First-principles data

Task: estimate the TASK result for a Ga vacancy near the interface of Al2O3 on Ga-terminated GaAs(001) (6.1 Å into the GaAs from interface 1, the upper cation-terminated (001) face of GaAs against Al2O3, at a site bonded to 4 As) (remark: one site in one model; one charge is only metastable; the defect moves or rebonds away from this site; not converged with the cell's size; a broken-symmetry spin state; the same calculation in HSE06 missed its lab check).
Answer: ε(0/-1) − E_VBM, GaAs -0.16 eV